First-principles data

compound, space group, system, functional, remark, result, measured
zincblende zinc(II) oxide, -, "(110) facet, 6.5-Å-thick slab", PBE+D3(BJ)+U, -, theoretical smallest direct gap 1.830 eV, "bulk ZnO (zinc blende, F-43m): band gap = 3.27 eV"
tetragonal FeCoNiAl, "P4mm, tetragonal", "(110) facet, 4.1-Å-thick slab", GGA-PBEsol, -, mean distance to the nearest neighbour 2.352 Å; distance between the film's outermost nuclei 2.474 Å; shortest distance between two atoms 2.285 Å, -
tetragonal ordered Hf0.5Zr0.5O2, "P-4m2, tetragonal", "neutral missing Hf atom, 24-atom supercell", HSE, -, theoretical widest gap near the Fermi level 2.711 eV; theoretical gap between filled and empty levels 2.060 eV; net spin moment of the cell 4 μB; largest spin moment on one atom 0.689 μB, -
trigonal ordered Si0.25Ge0.75O2, "P3m1, trigonal", -, PBEsol+D3(BJ), doubtful: it includes the strain energy of another functional's geometry, energy of mixing from SiO2 and GeO2 in the P63/mmc structure 13.66 meV/atom, -
fluorite-type SrCl2, Fm-3m, "neutral Cl vacancy, 24-atom cell", r²SCAN, -, mean outward shift of the defect site's first shell of neighbours -0.015 Å; largest shift of a host atom 0.039 Å, -
WMo2, P-3m1, "(10-10) surface, 7.7 Å film", DFT-LDA, -, density of states within about 0.2 eV of the Fermi level 0.895 states/eV per atom, -
monoclinic Ta3VO10, "Pm, monoclinic", "O-site N (site 6 of 10), 10% N doping", r²SCAN, doubtful, largest spin moment on one atom 0.643 μB, -
trigonal MgGeN2 (magnesium germanium nitride), "P3m1, trigonal", "(11-20) facet, 6.4-Å-thick slab", r²SCAN, -, ionization energy 5.21 eV, -
VSi2 (vanadium disilicide), -, "(0001) film, ~8 Å thick", r²SCAN, doubtful, work function 4.16 eV, -
trigonal SrMg2N2, "P-3m1, trigonal", "(11-20) facet, 7.3-Å-thick slab", PET-OMAD-S (machine-learned potential), -, surface energy 1.38 J/m2, -
rhombohedral WC (tungsten monocarbide), "R3m, rhombohedral", "neutral missing W atom (site 1 of 2), 28-atom supercell", rev-vdW-DF2, -, density of states within about 0.4 eV of the Fermi level 0.450 states/eV per atom, -
BaMgGe, -, "(100) film, about 12 Å thick, with Ag for the outermost Mg", GGA-PBEsol, -, work function 2.90 eV, -
hexagonal CoFe, "P-6m2, hexagonal", "(11-20) facet, 6.2-Å-thick slab", MEAM (force field), -, surface energy 2.31 J/m2, -
α-Na2MgPb, -, "neutral missing Pb atom, 32-atom supercell", r²SCAN, -, mean outward shift of the defect site's first shell of neighbours -0.015 Å; largest shift of a host atom 0.058 Å, -
monoclinic Zn4S2SeTe, "Pm, monoclinic", "neutral S on the Se site, 32-atom supercell, elemental reference states", GGA-PBE, -, defect formation energy -0.08 eV, -
ordered Sb2S1.5Te1.5, -, sheet, GGA-PBEsol, doubtful, ionization energy 5.79 eV, -
orthorhombic ordered Si0.5Sn0.5, "Pmm2, orthorhombic", "(100) facet, H-passivated thin film, t = 6.3 Å", PET-OMat-S (machine-learned potential), -, surface energy relative to the bulk and H2 molecules 0.163 J/m², -
Zr2BC, R-3m, "(10-10) surface, 5.8 Å film", AM05, -, work function 3.36 eV, -
tetragonal Hf2Si (dihafnium silicide), "I4/mcm, tetragonal", "neutral missing Si atom, 24-atom supercell", GGA-PBE, -, density of states within about 0.4 eV of the Fermi level 0.515 states/eV per atom, -
orthorhombic SnHf3O8, "Immm, orthorhombic", -, r²SCAN, -, hole mass (harmonic mean over directions) 1.910 m_e, -
CsRbO2, Imm2, -, MS2, -, hole mass (harmonic mean over directions) 1.918 m_e, -
tetragonal MgCdGe2As4, "I-4, tetragonal", -, DFT-LDA, -, elastic Debye temperature 271.2 K, -
trigonal AlInCO, "P3m1, trigonal", "(11-20) facet, 8.7-Å-thick slab", GGA-PBEsol, -, mean distance to the nearest neighbour 1.914 Å; distance between the film's outermost nuclei 7.710 Å; shortest distance between two atoms 1.773 Å, -
monoclinic CuAl3, "C2/m, monoclinic", "neutral missing Cu atom, 48-atom supercell", r²SCAN, -, mean outward shift of the defect site's first shell of neighbours -0.001 Å; largest shift of a host atom 0.046 Å, -
Ge2MoSiO6, -, sheet, GGA-PBEsol, doubtful: the cell and its end members may not have kept one structure, energy of mixing from GeMoO3 and GeSiO3 as such sheets 151.6 meV/atom, -
trigonal MgCdSSe, "P3m1, trigonal", "(11-20) facet, 12.5-Å-thick slab", PBE0@PBE, -, theoretical smallest direct gap 3.442 eV, -
orthorhombic CdHg2Zn2Te5, "Imm2, orthorhombic", -, r²SCAN, -, energy of formation -0.40 eV/atom, -
1T-Sc2CCl2, "P-3m1, trigonal", "sheet, 1-layer", rVV10, -, ionization energy 6.08 eV, -
rhombohedral Ge5Si9, "R3m, rhombohedral", "Ge-site Bi (site 5 of 5), 1 out of 15", GGA-PBEsol, -, lattice constant a 3.913 Å; lattice constant c 67.26 Å; mean distance from the doped site to its 4 nearest neighbours 2.687 Å; change in volume per atom 1.530 %, -
rocksalt scandium mononitride, -, -, PET-OMAD-S (machine-learned potential), -, energy of formation -2.11 eV/atom, "formation enthalpy = -284.5 kJ/mol (single crystal, 298 K)"
In2GaP2Sb, P3m1, "Pb substituting for Ga, 1 in 4", PBE+D3, doubtful: it includes the strain energy of another functional's geometry, substitution energy 1.00 eV, -
monoclinic BaMoAs2O8, "C2/m, monoclinic", -, PW91, -, largest spin moment on one atom 1.380 μB, -